First-principles data

formula & symmetry & system & functional & remark & result & experiment \\
\hline
trigonal Mn$_{2}$Al$_{2}$Ge & P$\bar{3}$m1 & - & HSE06 & - & density of states within about 0.2 eV of the Fermi level 0.360 states/eV per atom; spin polarisation near the Fermi level -17.23 %; largest spin moment on one atom 3.946 μB & - \\
cubic TaRuBi & F$\bar{4}$3m & - & LDA & - & hole mass (harmonic mean over directions) 0.638 m_e & - \\
trigonal FrAg$_{3}$S$_{2}$ & P$\bar{3}$m1 & - & r2SCAN & without LO-TO splitting & top optical phonon 353 cm-1 & - \\
orthorhombic CSi$_{3}$ & Pmmn & - & LDA & - & volume 14.3 Å³/atom & - \\
cubic Hf$_{3}$ZrCN$_{3}$ & Pm$\bar{3}$m & - & PET-OMat-S (machine-learned potential) & - & longitudinal speed of sound in a polycrystal 6.219 km/s; transverse speed of sound in a polycrystal 3.639 km/s; elastic Debye temperature 524.7 K & - \\
trigonal NaCaLaBr$_{6}$ & P3 & biaxially strained by -1.5% in the (11$\bar{2}$0) plane & PBEsol & - & energy relative to the unstrained cell 2.021 meV/atom; mean in-plane stress, positive in tension -0.796 GPa & - \\
tetragonal Ba$_{2}$Sc$_{2}$P$_{2}$O & I4/mmm & - & SevenNet-l3i5 (machine-learned potential) & - & elastic constant C11 121.4 GPa; elastic constant C12 41.37 GPa; elastic constant C13 -0.07 GPa; elastic constant C33 -0.41 GPa; elastic constant C44 -0.06 GPa & - \\
Ti4CdC2P & P-6m2 & - & BLYP & - & volume 14.5 Å³/atom & - \\
Mg2CdZnSe4 & P-4m2 & - & DD-RSH-CAM+SOC & - & computed band gap 3.12 eV & - \\
trigonal BaInGeH & P3m1 & - & PBEsol on HSE06 bands + SOC & - & electron mobility at 300 K (mean over directions) 1826 cm²/(V s); electron mobility at 300 K (in the basal plane) 2499 cm²/(V s); electron mobility at 300 K (along c) 479.1 cm²/(V s); hole mobility at 300 K (mean over directions) 886.2 cm²/(V s); hole mobility at 300 K (in the basal plane) 1246 cm²/(V s); hole mobility at 300 K (along c) 167.0 cm²/(V s) & - \\
chalcopyrite CdSiAs2 & I-42d & +4.5% shear strain between [110] and [001] & HSE06 & - & computed band gap 1.28 eV & CdSiAs2 (chalcopyrite, I-42d): band gap = 1.52 eV (300 K, direct, undoped) \\
rhombohedral InGa$_{3}$Al$_{3}$Sb$_{7}$ & R3m & - & r2SCAN & - & density 4.970 g/cm³; mean distance to the nearest neighbour 2.674 Å; lattice constant a 4.394 Å; lattice constant c 75.36 Å; mean distance from the Sb site to its 4 nearest neighbours 2.692 Å & - \\
Pt3RhCu2Al6 & I4mm & -1% biaxial strain in the (001) plane & r2SCAN & - & strain normal to the (001) plane 1.322 % & - \\
trigonal Ti$_{3}$S$_{2}$Te$_{4}$ & P3m1 & - & r²SCAN+rVV10 & - & energy of formation -1.09 eV/atom & - \\
HfFeIrAl & F-43m & - & revTPSS & doubtful & mean electron mass 0.29 m_e & - \\
orthorhombic tin selenide & Fmm2 & P = 4 GPa & vdW-DF3-opt2 & - & density of states within about 0.2 eV of the Fermi level 0.233 states/eV per atom; mean Fermi velocity 5.504 10⁵ m/s & - \\